Simulation summary

Formula	Space group	experiment	Method	Result
Lu3SiSe2	Immm	-	DFT-r2SCAN	density 8.62 g/cm³; cohesive energy 5.37 eV/atom; states at Fermi level 0.257 per eV per atom
PbHfS3	R3c	PbHfS3 (orthorhombic, Pnma): density = 6.84 g/cm³ (X-ray density)	r2SCAN+rVV10	density 6.78 g/cm³; energy above competing phases 69 meV/atom; cohesive energy 5.10 eV/atom